First-principles data

Compound, Case, Functional, Remark, EB(Ga 2p3/2) − EB(substrate Ga 2p3/2) [eV]
bare GaN(10-10), "surface Ga atom (bonded to 3 N, and to Cl of the adsorbate; 0.1 Å below the adsorbate-free surface's top heavy atom) beside reacted AlMe2Cl (split into CH3AlCl (on Ga and N) and CH3 (on Ga)), coverage 1.01 per nm²", HSE06 ΔSCF on r2SCAN+rVV10 geometries, "its lab check passed, but had no case like this; other products may be lower", 0.55